β-Ga2O3 (space group C2/m), Li-Li pair (Li_i–Li_Ga), charge 0, spin 1/2, on the Ga site with 4 O at a mean 1.84 Å, about C1 symmetry, nucleus: Li with 3 O at 1.79 to 1.95 Å, 1 Li at 2.24 Å and 1 Ga at 2.49 Å, part of the defect, 3.14 Å from the atom with the most spin by r²SCAN on HSE06 geometries (remark: a lower, rearranged state exists; the sign means little, as η is near 1) → quadrupole coupling eQVzz/h of ⁷Li 0.33 MHz